DFT results

clean RuAl(110) slab, surface Ru atom (bonded to 6 Al and 4 Ru, and to N of the adsorbate; 0.2 Å above the adsorbate-free surface's top heavy atom) beside intact adsorbed SiMe3(NMe2), adsorbed at an areal density of 1.00/nm²; r2SCAN on r2SCAN+rVV10 geometries; initial-state Bader charge of Ru (no core hole): -1.47 e; atoms-in-molecules (AIM) charge on Ru with the core vacancy present and its charge counted: -1.33 e
clean Ru(0001), surface Ru atom (bonded to 9 Ru, and to O of the adsorbate; level with the adsorbate-free surface's top heavy atom) beside intact adsorbed BuOH, adsorbed at an areal density of 0.99/nm²; r2SCAN on r2SCAN+rVV10 geometries; initial-state Bader charge of Ru (no core hole): 0.11 e; atoms-in-molecules (AIM) charge on Ru with the core vacancy present and its charge counted: -0.17 e
H-terminated Si(111) (one H per top-layer Si atom), Ru atom (in H2O4Ru; bonded to 4 O, and to 3 Si of the surface) of reacted RuO4 (split into Ru (on Si), 2 × OH (with H from the slab, on Si) and 2 × O (on Si)), adsorbed at an areal density of 0.87/nm²; r2SCAN on r2SCAN+rVV10 geometries (remark: other products may be lower; less sure, as electrons probably drifted into a level that the hole pulls down); atoms-in-molecules (AIM) charge on Ru with the core vacancy present and its charge counted: 0.30 e; Bader electrons gained by the adsorbate upon core-hole creation (overestimates the charge transfer): 0.70
an extra Ru atom in amorphous InGaZnO4, charge +4, mean over cells; r²SCAN (remark: a learned potential made the glass); Bader net charge qB of Ru at the initial site of the migration path: 1.84 e; net spin moment at the initial site of the migration path: 2 μB; d_min(Ru–X), X = any atom, migration initial state: 1.87 Å; strain energy of the amorphous host at the initial state of the hop: 7.50 eV
interstitial Ru in amorphous Si₄O₅N₂, in charge state 0, mean value across supercells; r²SCAN (remark: a learned potential made the glass); Bader net charge qB of Ru at the initial site of the migration path: 0.16 e; net spin moment at the initial site of the migration path: 2 μB; d_min(Ru–X), X = any atom, migration initial state: 1.98 Å; strain energy of the amorphous host at the initial state of the hop: 2.80 eV